{"formula": "YbCd₂", "sg": "P6₃/mmc", "case": "neutral ytterbium-on-cadmium antisite defect (6-fold site), 36-atom cell, Yb-rich", "xc": "PBEsol", "formation energy [eV]": 0.4}
{"formula": "La₂CoGe₂", "sg": "C2/m", "case": "neutral lanthanum monovacancy (11-fold site), 30-atom cell, from the pure elements", "xc": "r2SCAN", "formation energy [eV]": 4.3}
{"formula": "K2NaMnCl6", "sg": "I4/m", "case": "neutral Cl vacancy (2-fold site), 30-atom cell, from the pure elements", "xc": "PBEsol", "formation energy [eV]": 1.5}
{"formula": "RbO8", "sg": "P4/mmm", "case": "neutral Li interstitial, 36-atom cell, Rb-rich", "xc": "TM", "remark": "doubtful: it includes the strain energy of another functional's geometry", "formation energy [eV]": -2.0}
{"formula": "Zn₂SSe", "sg": "Pm", "case": "neutral selenium-on-sulfur antisite defect (site 3 of 4), 32-atom cell, from the pure elements", "xc": "LDA", "remark": "doubtful: it includes the strain energy of another functional's geometry", "formation energy [eV]": 0.4}
{"formula": "Sc₃PtC", "sg": "Imma", "case": "neutral carbon monovacancy, 30-atom cell, from the pure elements", "xc": "r2SCAN", "formation energy [eV]": 1.3}
{"formula": "hexagonal Ta₂N", "sg": "P3̄1m", "case": "neutral nitrogen monovacancy (site 1 of 2), 27-atom cell, N-rich", "xc": "PBEsol", "formation energy [eV]": 3.6}
{"formula": "UCu₅", "sg": "F4̄3m", "case": "neutral uranium monovacancy, 24-atom cell, U-rich", "xc": "HSE06", "remark": "doubtful: it includes the strain energy of another functional's geometry", "formation energy [eV]": -3.4}
{"formula": "HgZn₂S₂Te", "sg": "P3m1", "case": "neutral sulfur-on-mercury antisite defect, 24-atom cell, from the pure elements", "xc": "PBEsol", "formation energy [eV]": 2.2}
{"formula": "MgNiSi", "sg": "P4/nmm", "case": "neutral nickel-on-magnesium antisite defect, 48-atom cell, from the pure elements", "xc": "optB86b-vdW", "remark": "doubtful: it includes the strain energy of another functional's geometry", "formation energy [eV]": 0.8}
{"formula": "Ca₂CrTaO₆", "sg": "C2/m", "case": "neutral chromium-on-calcium antisite defect, 40-atom cell, from the pure elements", "xc": "HSE06", "remark": "not the ground state; doubtful: it includes the strain energy of another functional's geometry", "formation energy [eV]": 3.7}
{"formula": "Y₃AlN", "sg": "Cmcm", "case": "neutral yttrium monovacancy (15-fold site), 30-atom cell, from the pure elements", "xc": "HSE06", "remark": "doubtful: it includes the strain energy of another functional's geometry", "formation energy [eV]": 2.9}
{"formula": "RuNi₃Si₄", "sg": "R3", "case": "neutral nickel-on-silicon antisite defect (next to 5 Ni, 2 Ru and 6 Si), 32-atom cell, from the pure elements", "xc": "optB86b-vdW", "remark": "doubtful: it includes the strain energy of another functional's geometry", "formation energy [eV]": -0.2}
{"formula": "WCoGe₂Si₂", "sg": "P4/mmm", "case": "neutral tungsten-on-germanium antisite defect, 24-atom cell, from the pure elements", "xc": "r2SCAN", "formation energy [eV]": 1.1}
{"formula": "ZrCu₃", "sg": "C2/m", "case": "neutral boron at an interstitial site, 36-atom cell, Cu-rich", "xc": "HSE06", "remark": "doubtful: it includes the strain energy of another functional's geometry", "formation energy [eV]": 0.6}
{"formula": "MgS", "sg": "F-43m", "case": "neutral S interstitial, 54-atom cell, Mg-rich", "xc": "SOGGA11", "remark": "doubtful: it includes the strain energy of another functional's geometry", "formation energy [eV]": 4.4}
{"formula": "Pb₂CdS₃", "sg": "P3̄m1", "case": "neutral cadmium monovacancy, 24-atom cell, from the pure elements", "xc": "SCAN", "remark": "doubtful: it includes the strain energy of another functional's geometry", "formation energy [eV]": 2.6}
{"formula": "Ga₃AlN₂As₂", "sg": "Cm", "case": "neutral aluminum self-interstitial, 32-atom cell, from the pure elements", "xc": "MACE-MPA-0 (machine-learned potential)", "formation energy [eV]": 1.4}
{"formula": "Ba₂CaRuO₆", "sg": "I4/m", "case": "neutral calcium-on-barium antisite defect, 30-atom cell, from the pure elements", "xc": "MACE-MPA-0 (machine-learned potential)", "remark": "not the ground state", "formation energy [eV]": 0.4}
{"formula": "CaNi4Al8", "sg": "C2/m", "case": "neutral Al vacancy (14-fold site), 26-atom cell, from the pure elements", "xc": "PBEsol", "formation energy [eV]": 2.0}
{"formula": "Rb₂OsF₆", "sg": "Fm3̄m", "case": "neutral fluorine monovacancy, 36-atom cell, from the pure elements", "xc": "r2SCAN+D3(BJ)-ATM", "remark": "doubtful: it includes the strain energy of another functional's geometry", "formation energy [eV]": 4.2}
{"formula": "In6TeS2Se3", "sg": "Cm", "case": "neutral Te-on-S antisite (site 2 of 2), 36-atom cell, from the pure elements", "xc": "HSE06+D3(BJ)", "remark": "doubtful: it includes the strain energy of another functional's geometry", "formation energy [eV]": 0.6}
{"formula": "AuAsS4", "sg": "P-1", "case": "neutral Au-on-S antisite (site 3 of 4), 36-atom cell, from the pure elements", "xc": "PBEsol", "remark": "doubtful: it includes the strain energy of another functional's geometry", "formation energy [eV]": 1.2}
{"formula": "Rb₅AgSb₂", "sg": "R3̄m", "case": "neutral rubidium-on-silver antisite defect, 32-atom cell, from the pure elements", "xc": "PBEsol", "formation energy [eV]": 1.3}
{"formula": "SnGe₄S₂Te₃", "sg": "Cm", "case": "neutral sulfur-on-germanium antisite defect (site 1 of 4), 30-atom cell, from the pure elements", "xc": "MACE-MPA-0 (machine-learned potential)", "formation energy [eV]": 0.9}
{"formula": "SnGe₁₁", "sg": "P4̄m2", "case": "neutral germanium monovacancy (site 4 of 6), 24-atom cell, Ge-rich", "xc": "vdW-DF2", "remark": "doubtful: it includes the strain energy of another functional's geometry", "formation energy [eV]": 1.2}
{"formula": "Y₆ScAlN₈", "sg": "P2/m", "case": "neutral yttrium monovacancy (site 1 of 4), 32-atom cell, from the pure elements", "xc": "r2SCAN", "formation energy [eV]": 9.3}
{"formula": "W₃ReS₂Se₆", "sg": "Pm", "case": "neutral selenium monovacancy (site 1 of 6), 24-atom cell, from the pure elements", "xc": "PET-OMAD-S (machine-learned potential)", "remark": "doubtful: it includes the strain energy of another functional's geometry", "formation energy [eV]": 3.1}
{"formula": "BSe", "case": "neutral boron-on-selenium antisite defect in a sheet, 36-atom cell, B-rich", "xc": "LDA", "remark": "doubtful: it includes the strain energy of another functional's geometry", "formation energy [eV]": 2.8}
{"formula": "W₅Mo₃", "sg": "R32", "case": "neutral nitrogen at an interstitial site, 32-atom cell, W-rich", "xc": "MACE-MPA-0 (machine-learned potential)", "formation energy [eV]": 0.1}
{"formula": "Ti₅In₂Sb", "sg": "I4/mmm", "case": "neutral antimony-on-indium antisite defect, 32-atom cell, from the pure elements", "xc": "r2SCAN+SOC", "remark": "doubtful: it includes the strain energy of another functional's geometry", "formation energy [eV]": -0.2}
{"formula": "InGaAl₂N₄", "sg": "Amm2", "case": "neutral gallium monovacancy, 32-atom cell, from the pure elements", "xc": "r2SCAN", "formation energy [eV]": 7.0}